| crystal | space group | case | functional | remark | result |
|---|---|---|---|---|---|
| cubic boron arsenide | - | antimony-for-boron substitution, +1 charge state with 1 unpaired e⁻ | PBEsol (partly with r2SCAN force constants) + T-matrix | not checked against measurements; leaves out scattering by the defect's spin or reorientation; from a small supercell, whose images affect the defect strongly | lowest resonant phonon-scattering frequency (sharp or broad, from the scattering phase shifts) 1.8 THz |
| W on Mo's site beside an adatom of H in free-standing monolayer 2H-MoTe2 | - | - | DFT-HSE06 | the same atoms are lower as another defect; a lower bound, as the guest's own compounds aren't counted; not checked against measurements | formation energy when neutral (Mo-rich, with W from bcc W and H from H2 gas) 2.21 eV; formation energy when neutral (Te-rich, with W from bcc W and H from H2 gas) 1.21 eV |
| beta-silicon nitride | - | aluminum-for-silicon substitution neighboring a silicon-on-nitrogen antisite defect, 3-coordinate N site, mean N–Si bond length 1.74 Å, spin-only moments 1 μB (charge -1) and 0 μB (charge -2) | DFT-HSE06 | one charge is never the lowest (negative U); the pair isn't bound at some charges | transition level above valence band (-1/-2) 3.45 eV; transition level below conduction band (-1/-2) 2.32 eV |
| diamond cubic silicon | #227 | substitutional carbon atom neighboring a substitutional indium atom, charge 0, spin 1/2, about Cs symmetry, nucleus: Si with 3 Si at 2.32 to 2.34 Å and 1 In at 2.61 Å, with the most spin, mean of 2 alike | DFT-HSE06 | the cell is far too small for this state; the isotropic part lacks core polarization | isotropic ²⁹Si hyperfine coupling a -16.4 MHz; axial ²⁹Si hyperfine coupling b (A∥ = a + 2b) -12.5 MHz |
| In impurity diffusion in bulk bcc-Mo | - | - | DFT-r2SCAN | this method missed its lab check | activation energy including any defect formation 4.10 eV |
| Al₂O₃/Al₀.₂₅Ga₀.₇₅N(0001) | - | Ga atom (bonded to 1 H at 1.66 Å, 3 N at 1.97 to 2.04 Å and 1 O at 2.01 Å; bonded to the added H; 0.8 Å into the Al0.25Ga0.75N from the interface at the Ga face (0001) of Al0.25Ga0.75N) at interstitial H (charge -1; 0.3 Å into the amorphous Al2O3 from the interface at the Ga face (0001) of Al0.25Ga0.75N) in a stack | r2SCAN ΔSCF on HSE06 geometries | atoms' shifts narrowly missed their lab check; one small model of the interface; the glass has partly ordered | core-level Ga 2p binding-energy shift (relative to the same atom without the defect) -0.81 eV |
| substitutional antimony on an tantalum site in a-Ru₃₇Ta₃₇N₂₆ | - | averaged over sites | DFT-r2SCAN | not checked against measurements; a learned potential made the glass; only 2 sites gave a value | substitution energy (against bulk Sb and bulk Ta) 2.56 eV |
| C₂H₄ on the hydroxylated (001) facet of monoclinic-phase HfO₂ bearing 7.6 bridging OH nm⁻² | - | intact molecule, surface coverage 0.95 nm^-2 | HSE06-D3//r2SCAN+rVV10 | not checked against measurements | adsorption energy (negative if bound) -0.45 eV |
| tetragonal tungsten disilicide (WSi₂) | #139 | C11b crystal, stretched in the [111] direction, cell otherwise free to relax | DFT-r2SCAN | past the first instability in r2SCAN | volume change (at 19.7% tensile strain) 13.7 %; volume change (at 20% tensile strain) 13.8 % |
| perovskite SrZrO3 with 2 Ta for Zr and 1 Sr vacancy in 8 formula units | - | lowest arrangement found, stress-free, space group P1, pseudocubic axes a ≤ b ≤ c | r2SCAN+rVV10 | not checked against measurements; includes local shifts around the defects | mean polar displacement of Zr along a 0.001 Å; mean polar displacement of Zr along b 0.008 Å; mean polar displacement of Zr along c 0.021 Å |
| c-boron nitride | - | carbon-for-nitrogen substitution neighboring the hydrogen interstitial, charge 0, Cs symmetry, local vibrational mode: the 2nd highest of 2, a bend or wag of H across its bond to C | PBEsol at r2SCAN's lattice | - | harmonic wavenumber 1655 cm-1 |
| tetragonal niobium phosphide (NbP) | #109 | free-standing (112) nanofilm (thickness 0.66 nm), 6 atomic planes, asymmetric terminations, Nb-terminated upper surface with an ordered array of 3.4 H adatoms per nm², 300 K, current parallel to [1-10] | PBEsol on rescaled r2SCAN geometries | not checked against measurements; for the clean film: functionals differ widely on its moments | ratio to the clean film's ballistic conductance (along the same crystal direction) 0.576 |
| O-deficient orthorhombic Pca2_1 Hf₀.₇₅Zr₀.₂₅O₂ with uncompensated vacancies on 6.25% of the O sites | - | zero stress, one Hf₂₄Zr₈O₆₀ SQS supercell, coherent switching, oxygen moving across the cation planes, Pbcm pathway | r2SCAN+rVV10 | - | volume per cation site (at the transition state) 31.91 Å³; theoretical band gap (at the transition state) 1.51 eV |
| gas-phase dissociative electron attachment e⁻ + CoCl2(NCMe) → CoCl(NCMe)⁻ (rearranged) + Cl | - | NCMe: acetonitrile | r2SCAN-D4//ωB97X-D3(BJ) | not checked against measurements | thermochemical threshold energy at 0 K 2.07 eV |
| amorphous In-Ga-Zn oxide (In:Ga:Zn = 2:1:1) | - | In atom (bonded to 6 O; 3.15 Å from the defect) at interstitial H (charge -1; as H on metal; nearest metals In at 1.8 Å, In at 1.9 Å, Zn at 2.7 Å, Zn at 3.0 Å and In at 3.2 Å) | DFT-r2SCAN | such values missed their lab check, which had only other elements; a learned potential made the glass; usually not the lowest form at this charge | quadrupole coupling C_Q of ¹¹⁵In -167 MHz; field-gradient asymmetry η 0.79 |
| W(CO)₆/AlN(10-10) adsorption system with a bare substrate | - | intact molecule, surface coverage 1.08 nm^-2 | RPBE-D3//r2SCAN+rVV10 | not checked against measurements; at best metastable, as a reacted form is lower in r2SCAN+rVV10; a bond of the surface opens | adsorption energy (negative if bound) -3.02 eV |
| a-In–Ga–Zn–O with cation ratio In:Ga:Zn = 1:2:1 | - | Zn atom (bonded to 4 O; 1.57 Å from the defect) at an O vacancy (charge 0; the missing O was bonded to 1 In and 2 Zn; nearest metals Zn at 1.6 Å, In at 1.6 Å, Zn at 1.9 Å, Ga at 3.4 Å and Ga at 3.6 Å) | HSE06 on r2SCAN geometries | such values missed their lab check; a learned potential made the glass | quadrupole coupling C_Q of ⁶⁷Zn 22.8 MHz |
| the reaction Ni(tmeda)Cl2* → Ni(CH3N(CH2)CH2CH2N(CH3)CH3)Cl2* + H* on Ni/Si-terminated NiSi(111) precovered with 2.6 N(CH3)2 per nm² | - | 1.54 nm² cell, tmeda: tetramethylethylenediamine | harmonic transition-state theory on r2SCAN+rVV10//rev-vdW-DF2 | the same calculation in rev-vdW-DF2 missed its lab check on clean surfaces' barriers; an adsorbed state may be short-lived; the barrier may be too low, as DFT didn't follow the whole path; may be too fast, as any rise to the separated fragments isn't counted; may be bound too weakly, as this method favours another spin | log10 of the forward rate constant in s⁻¹ (200 °C) 4.3; log10 of the forward rate constant in s⁻¹ (300 °C) 5.9; log10 of the forward rate constant in s⁻¹ (400 °C) 7.0 |
| zincblende gallium arsenide | #216 | oxygen-for-arsenic substitution neighboring an arsenic vacancy, total magnetic moment 1 μB for q = +1 and 0 μB for q = 0, metastable configuration at q = +1 | DFT-HSE06 | one charge is never the lowest (negative U); other motions may carry the capture; one vibration describes it poorly; from an extrapolated curve; such barriers missed their lab check, and real ones can be far lower | Marcus capture barrier (electron capture at charge +1) 0.24 eV |
| 4H-silicon carbide | #186 | calcium-for-carbon substitution, 4H host, Ca at a hexagonal C site (off-site relaxed), charge +3, 1 unpaired electron, without free-carrier scattering, 1e20 defects per cm³, averaged over all directions | r2SCAN + T-matrix and Boltzmann transport | this method missed its lab check on dopants that give free carriers; the defect's scattering is probably a little low; leaves out scattering by the defect's spin or reorientation; may not be converged in the phonon mesh; rough, as its electronic state depends on the k-points | reduction of the lattice thermal conductivity at 300 K 69 %; added thermal resistivity at 300 K 5.1 m K/kW |
| gaseous WCl2(OH) | - | name: dichloro(hydroxo)tungsten | binary-encounter-Bethe (BEB) theory on G0W0 levels//ωB97X-D3(BJ) | not checked against measurements | peak total electron-impact ionization cross section 14.4 Å²; electron energy at the peak of the ionization cross section 71 eV |
| a-In–Ga–Zn–O with cation ratio In:Ga:Zn = 3:1:2 | - | In atom (bonded to 5 O; to 6 O without the defect; 2.59 Å from the defect) at an O vacancy (charge +2; the missing O was bonded to 2 In, 1 Ga and 1 Zn; nearest metals In at 1.9 Å, Ga at 2.0 Å, In at 2.6 Å, In at 2.9 Å and Zn at 3.2 Å) | DFT-r2SCAN | such values missed their lab check, which had only other elements; a learned potential made the glass; includes a lasting rearrangement of the glass | quadrupole coupling C_Q of ¹¹⁵In -270 MHz; field-gradient asymmetry η 0.28 |
| ligand substitution in water ([Cr(C₆H₄O₂)(H₂O)₄]⁺ + C₆H₄O₂²⁻ ⇄ [Cr(C₆H₄O₂)₂(H₂O)₂]⁻ + 2 H₂O) | - | ligand, in any protonation state: catecholate | r2SCAN-D4/SMD//B3LYP-D4 with 12 explicit outer waters | the same calculation in ωB97M-V/SMD missed its lab check; the method's mean absolute error on like measurements is 2.9 log units | log10 of the binding constant at 25 °C 16.4 |
| diffusion of Sc along the (11-21)[1-100] symmetric tilt GB in hcp Ru | - | - | RPBE | the same calculation in r2SCAN missed its lab check | energy of the substitutional Sc above the most stable state of Sc there 0.00 eV; energy of the pair of substitutional Sc and a vacancy on Ru sites above the most stable state of Sc there 1.23 eV |